Computed values

HSE06 ΔSCF on r2SCAN+rVV10 geometries predicts that a C atom (in C6H14O3V; bonded to H, O and 2 C; one of 2 alike) of the adsorbed product of the step O-H* + VO(OiPr)3 → O-VO(OiPr)2* + iPrOH on hydroxylated α-Al2O3(0001), with 15.3 bridging OH per nm² (coverage 0.73 per nm²) (remark: not checked against measurements; the product may have lower forms) has a core-level C 1s binding-energy shift (relative to C bonded to H, O and 2 C in gaseous VO(OiPr)3) of -0.75 eV.

r2SCAN ΔSCF on r2SCAN+rVV10 geometries predicts that a C atom (bonded to 3 H and C; one of 2 alike) of intact adsorbed acetylacetone (enol) on bare NiSi(010), in the setting Pnma, whose b is the shortest axis (coverage 0.89 per nm²) (remark: not checked against measurements; the thin slab distorts; the surface is metastable, as it has a lower form) has a core-level C 1s binding-energy shift (relative to C bonded to 3 H and C in gaseous Hacac, a mean over 2 such atoms, after adding the adsorbate-free surface's work function) of -1.20 eV, an initial-state part of the C 1s shift (relative to C bonded to 3 H and C in gaseous Hacac, a mean over 2 such atoms, after adding the adsorbate-free surface's work function) of 0.82 eV and a final-state (screening) part of the C 1s shift (relative to C bonded to 3 H and C in gaseous Hacac, a mean over 2 such atoms, after adding the adsorbate-free surface's work function) of -2.02 eV.

r2SCAN ΔSCF predicts that a Ga–N defect pair (Ga$_{Si}$–N$_{C}$) in 4H-SiC (4H polytype, charge 0, on the Si site with 4 C at 1.89 to 1.90 Å and the C site with 4 Si at 1.88 to 1.90 Å, atom: C with 3 Si at 1.85 to 1.86 Å and 1 Ga at 1.97 Å, 2.0 Å from the defect) (remark: such values missed their lab check) has a core-level C 1s binding-energy shift (relative to the same site in the perfect crystal) of -0.43 eV, a core-level C 1s binding-energy shift (relative to the mean over C's sites in the perfect crystal) of -0.41 eV, an initial-state part of the C 1s shift (relative to the same site in the perfect crystal) of -0.38 eV and a final-state (screening) part of the C 1s shift (relative to the same site in the perfect crystal) of -0.05 eV.

PBEsol ΔSCF on r2SCAN+rVV10 geometries gives a C atom (in C6H14NSi; bonded to H, N and 2 C; one of 2 alike) of reacted SiH3(NiPr2) (split into C6H14NSi (on Rh) and 3 × H (on Rh)) on bare Rh(111) (coverage 1.01 per nm²) (remark: not checked against measurements; other products may be lower; the hole is probably overscreened in this small cell; a charge-transfer final state, so the main line may lie higher) a core-level C 1s binding-energy shift (relative to C bonded to H, N and 2 C in gaseous SiH3(NiPr2), after adding the adsorbate-free surface's work function) of -0.31 eV.

r2SCAN ΔSCF on r2SCAN+rVV10 geometries predicts that a C atom (in C8H13Pt; bonded to 3 H and Pt; one of 2 alike) of reacted Pt(MeCp)Me3 (split into C8H13Pt (on Ge) and CH3 (on Ge)) on clean Ge(100)-p(2×2) with buckled dimers (adsorbate coverage of 0.78 per nm²) (remark: not checked against measurements; other products may be lower) has a core-level C 1s binding-energy shift (relative to C bonded to 3 H and Pt in gaseous Pt(MeCp)Me3) of -0.61 eV, an initial-state part of the C 1s shift (relative to C bonded to 3 H and Pt in gaseous Pt(MeCp)Me3) of 0.92 eV and a final-state (screening) part of the C 1s shift (relative to C bonded to 3 H and Pt in gaseous Pt(MeCp)Me3) of -1.53 eV.

CCSD(T) with a fixed core hole on r2SCAN+rVV10 geometries predicts that a C atom (bonded to H, N and 2 C) of gaseous isopropylamine (iPrNH2) (isolated-molecule calculation) has a core-level C 1s binding-energy shift (relative to C bonded to 4 H in gaseous CH4) of 0.55 eV.

HSE06 ΔSCF on r2SCAN+rVV10 geometries gives a C atom (bonded to 3 H and C; 4.4 Å above the adsorbate-free surface's top heavy atom) of intact adsorbed acetylacetone (enol) on hydroxylated monoclinic HfO2(001), with 7.6 bridging OH per nm² (coverage 0.95 per nm²) (remark: not checked against measurements; at best metastable, as a reacted form is lower) a core-level C 1s binding-energy shift (relative to C bonded to 3 H and C in gaseous Hacac, 1.49 Å from its heavy neighbour) of -0.22 eV.

HSE06 ΔSCF on r2SCAN+rVV10 geometries gives a C atom (in C9H21O3Ti; bonded to 3 H and C; one of 6 alike) of the adsorbed product of the step Si-H* + Ti(OiPr)4 → Si-Ti(OiPr)3* + iPrOH on Si$_{0.5}$Ge$_{0.5}$(100)-2×1 with 1 ML of H (one on every dimer atom) (adsorbate coverage of 0.82 per nm²) (remark: not checked against measurements; one random arrangement of the alloy; the product may have lower forms) a core-level C 1s binding-energy shift (relative to C bonded to 3 H and C in gaseous Ti(OiPr)4) of -0.32 eV.

r2SCAN ΔSCF on r2SCAN+rVV10 geometries predicts that a C atom (in C5H12AlO; bonded to 3 H and Al) of reacted AlMe2(OiPr) (split into C5H12AlO (on Ta) and H (on Ta)) on bare (110)-oriented tantalum surface (adsorbate coverage of 0.81 per nm²) (remark: not checked against measurements; other products may be lower; a charge-transfer final state, so the main line may lie higher) has a core-level C 1s binding-energy shift (relative to C bonded to 3 H and Al in gaseous AlMe2(OiPr), after adding the adsorbate-free surface's work function) of -0.96 eV and a final-state (screening) part of the C 1s shift (relative to C bonded to 3 H and Al in gaseous AlMe2(OiPr), after adding the adsorbate-free surface's work function) of -1.92 eV.

HSE06 ΔSCF on r2SCAN+rVV10 geometries gives a C atom (in C9H22N3, which has no bond to the surface; bonded to H, N and 2 C; one of 2 alike) of reacted N,N'-diisopropyl-N'',N''-dimethylguanidine (turned into C9H22N3 (with H from the slab, with no bond to the surface)) on α-cristobalite SiO2(101) with 4.9 single silanols per nm² (coverage 0.61 per nm²) (remark: not checked against measurements; other products may be lower) a core-level C 1s binding-energy shift (relative to C bonded to H, N and 2 C in gaseous Hguan, a mean over 2 such atoms) of 1.01 eV.

r2SCAN ΔSCF on r2SCAN+rVV10 geometries gives a C atom (bonded to 3 H and C; one of 2 alike) of intact adsorbed AlMe2(OiPr) on β-Si3N4(0001) with 6.0 F and 6.0 NH per nm² (coverage 0.67 per nm²) (remark: not checked against measurements; at best metastable, as a reacted form is lower) a core-level C 1s binding-energy shift (relative to C bonded to 3 H and C in gaseous AlMe2(OiPr)) of -0.79 eV, an initial-state part of the C 1s shift (relative to C bonded to 3 H and C in gaseous AlMe2(OiPr)) of -0.03 eV and a final-state (screening) part of the C 1s shift (relative to C bonded to 3 H and C in gaseous AlMe2(OiPr)) of -0.76 eV.

RPBE ΔSCF on r2SCAN+rVV10 geometries gives a C atom (in C8H21N2Si; bonded to N and 3 C; C-N 1.48 Å, C-C 1.52 to 1.53 Å) of reacted SiH2(NHtBu)2 (split into C8H21N2Si (on Co and Si) and H (on Co and Si)) on pristine CoSi$_2$(111) terminated by a complete Si–Co–Si triple layer (adsorbate coverage of 0.91 per nm²) (remark: not checked against measurements; other products may be lower; the hole is probably overscreened in this small cell; a charge-transfer final state, so the main line may lie higher) a core-level C 1s binding-energy shift (relative to C bonded to N and 3 C in gaseous SiH2(NHtBu)2, after adding the adsorbate-free surface's work function) of -0.10 eV.